Calculated properties

[CCSD(T) with measured sublimation enthalpies and rev-vdW-DF2's formation energy of the solid] MoOCl4(g) + 7 SiHCl3(g) = MoSi2(s) + 4 SiCl4(g) + SiCl3OH(g) + 6 HCl(g): reaction enthalpy at 298 K = -2.05 eV
[CCSD(T) with measured sublimation enthalpies and rev-vdW-DF2's formation energy of the solid] reaction TiF4(g) + 11/4 Si3H8(g) → TiSi2(s) + 1/2 SiF2(g) + 3 SiH3F(g) + H2(g) + 11/4 SiH4(g): reaction enthalpy at 298 K = -1.88 eV
[CCSD(T) with measured sublimation enthalpies] heterogeneous reaction WCl6(gas) + 3 H2(gas) → W(solid) + 6 HCl(gas): reaction enthalpy at 298 K = -0.17 eV
[CCSD(T) with measured sublimation enthalpies] the reaction Ru(dmbd)(CO)3(g) + 2 CH3CH2OH(g) → Ru(s) + 2 CH3CHO(g) + 2 CH3CCH(g) + 3 HCHO(g), dmbd: 2,3-dimethylbutadiene: reaction enthalpy at 298 K = 6.80 eV